With r2SCAN ΔSCF on r2SCAN+rVV10 geometries, we obtain for a surface W atom (bonded to 10 W, and to Hf of the adsorbate; 0.1 Å below the adsorbate-free surface's top heavy atom) beside intact adsorbed Hf(OMe)4 on pristine W(110) (adsorbed at an areal density of 0.88/nm²) (remark: its lab check passed, but had no case like this) a core-level W 4f7/2 binding energy (from the Fermi level, calibrated to one measured line) of 30.74 eV, a core-level W 4f7/2 binding-energy shift (relative to the substrate's own line) of -0.65 eV, an initial-state part of the W 4f7/2 shift (relative to the substrate's own line) of -0.57 eV and a final-state (screening) part of the W 4f7/2 shift (relative to the substrate's own line) of -0.08 eV.